Computed values

carbon incorporated interstitially at the coincidence phase boundary between Si-terminated, (111)-oriented CoSi₂ and (0001)-oriented ruthenium, one solute atom per 0.86 nm², matched at 7:13 surface cells, rotated by 5.2°, Ru strained by 2% and 2%; r2SCAN (remark: not checked against measurements; an idealized interface, with no sites tried inside the Ru; it's nearly two separate defects in one place; the conductor would break within itself first); free-surface segregation energy from its most stable form, which pushes one Co off its site into an interstice, in bulk CoSi2 (negative if bound) (solute on the CoSi2 fracture surface): -1.06 eV